| Crystal | Symmetry | Case | Method | Remark | Result |
|---|---|---|---|---|---|
| MgIn2SnO6 | Ibca | temperature: 300, bands: hse06, carriers: electrons, doping: 19 | perturbation theory (r²SCAN) | - | high-frequency dielectric constant used as input to AMSET 3.9 |
| MgZr2N3 | P-3m1 | - | r2SCAN meta-GGA | - | net magnetic moment μ 0.0 μ_B/atom |
| Mg5Pt5Sb | P3m1 | - | r²SCAN+rVV10 | - | net magnetic moment μ 0.0 μ_B/atom |
| SnGe4Se5 | Pnma | (051) surface | r²SCAN+rVV10 | - | specific surface energy 0.4 J m-2 |
| Cu4AlS5 | I-4 | - | r2SCAN meta-GGA | - | cell volume per atom 18 Å^3/atom |
| LiHf2Co2CuSn2 | R3m | (10-11) surface, no spin | r2SCAN meta-GGA | may be polar | specific surface energy 1.6 J m-2 |
| CdZnInOF5 | Cmmm | - | HSE06 hybrid DFT | - | computed energy gap 3.2 eV |
| NiPd3O6 | R3 | - | r²SCAN+U | - | formation energy from the elements -0.7 eV/atom |